Calculated properties

TiRbSe₂S (P1̄, No. 2) / r2SCAN+rVV10 shifted to the HSE06 gap / direct absorption at 589 nm 8.1 per μm
NbRbOI₄ (C2, No. 5) / r2SCAN+rVV10 shifted to the HSE06 gap / direct absorption at 589 nm 18 per μm
InTlNaCl₃ (P2₁/m, No. 11) / r2SCAN+rVV10 shifted to the HSE06 gap / direct absorption at 589 nm 10 per μm
CaP₃O₉ (C222₁, No. 20) / r2SCAN shifted to the HSE06 gap / direct absorption at 589 nm 13 per μm
OsOCl₃ (P4₂/mnm, No. 136) / r2SCAN+rVV10 shifted to the HSE06 gap / direct absorption at 589 nm 24 per μm
AuN₂Te (P1̄, No. 2) / r2SCAN+rVV10 shifted to the HSE06 gap / direct absorption at 589 nm 27 per μm
TaTiO₄ (Cmm2, No. 35) / r2SCAN+U shifted to the HSE06 gap / direct absorption at 589 nm 8.8 per μm
CsKPdH2 (I4mm) / r2SCAN shifted to the HSE06 gap / direct absorption at 589 nm 7.5 per μm
Al₂Te₅ (Cmc2₁, No. 36) / r2SCAN+rVV10 shifted to the HSE06 gap / direct absorption at 589 nm 43 per μm
IrNiSr₃O₆ (R3̄c, No. 167) / r2SCAN+U shifted to the HSE06 gap / direct absorption at 589 nm 21 per μm
C24H30Fe4O14 (P-1) / r2SCAN+rVV10 shifted to the HSE06 gap / direct absorption at 589 nm 5.4 per μm
V₂P₃O₁₁ (P1̄, No. 2) / r2SCAN+U shifted to the HSE06 gap / direct absorption at 589 nm 10 per μm